Calculated properties

TiSi in Cmmm, neutral Si-on-Ti antisite, 32-atom cell, Ti-rich by MACE-MPA-0 (machine-learned potential) -> formation energy 2.45 eV
In5GaN6 in P3m1, #156, Ga_i^0 center, supercell size: 36 atoms, reference: pure elements by MACE-MPA-0 (machine-learned potential) -> formation energy 2.60 eV
Na2CdPb in F-43m, #216, Cd_Pb^0 center, supercell size: 32 atoms, reference: pure elements by DFT-PBEsol (remark: doubtful: it includes the strain energy of another functional's geometry) -> formation energy 0.12 eV
InGaN2 in P3m1, neutral N vacancy (next to 1 Ga and 3 In), 36-atom cell, from the pure elements by MACE-MPA-0 (machine-learned potential) -> formation energy 1.08 eV
RuCuAl4 in R-3m, #166, Ru_Cu^0 center, supercell size: 24 atoms, reference: pure elements by LAK (remark: doubtful: it includes the strain energy of another functional's geometry) -> formation energy -0.36 eV
MnNiTi2O6 in R3, neutral Ti-on-Mn antisite, 40-atom cell, from the pure elements by rev-vdW-DF2 (remark: doubtful: it includes the strain energy of another functional's geometry) -> formation energy -3.25 eV
Pb6S5Se in P-3m1, neutral Se-on-S antisite (site 2 of 3), 36-atom cell, from the pure elements by PET-OMAD-S (machine-learned potential) -> formation energy 0.07 eV
SnSiGe2 in R3m, #160, Ge_Si^0 center, supercell size: 28 atoms, reference: pure elements by DFT (LDA) (remark: doubtful: it includes the strain energy of another functional's geometry) -> formation energy -0.21 eV
Pb3ZrTi2O9 in Pmm2, neutral O vacancy (site 4 of 6), 30-atom cell, from the pure elements by SevenNet-l3i5 (machine-learned potential) -> formation energy 5.10 eV
Cu3Al5 in Pmm2, #25, V_Al^0 center (site 2 of 4), 32-site supercell, μ_Cu at the Cu-rich limit by PW91 (remark: doubtful: it includes the strain energy of another functional's geometry) -> formation energy 0.26 eV
SnGe7SSe7 in Pm, #6, Ge_i^0 center, supercell size: 32 atoms, reference: pure elements by PET-OMAD-S (machine-learned potential) (remark: doubtful: it includes the strain energy of another functional's geometry) -> formation energy 1.28 eV
In3AlSb4 in P3m1, neutral Sb-on-In antisite (site 3 of 3), 32-atom cell, from the pure elements by PET-MAD-S 1.6 (machine-learned potential) -> formation energy 1.46 eV
In3GaSe2S2 in P3m1, #156, S_Se^0 center (site 2 of 2), supercell size: 32 atoms, reference: pure elements by PET-MAD-S 1.6 (machine-learned potential) (remark: doubtful: it includes the strain energy of another functional's geometry) -> formation energy -0.20 eV
Sn2GeSeTe2 in P3m1, #156, V_Sn^0 center (next to 6 Te), supercell size: 24 atoms, reference: pure elements by DFT (r2SCAN) (remark: doubtful) -> formation energy 0.66 eV
CaCH2O3Cl in C2/m, #12, V_Ca^0 center, supercell size: 32 atoms, reference: pure elements by DFT (r2SCAN) (remark: doubtful) -> formation energy 8.53 eV
NaLiNb2O6 in R3, #146, Nb_Li^0 center, supercell size: 40 atoms, reference: pure elements by SevenNet-0+D3(BJ) (machine-learned potential) -> formation energy 2.33 eV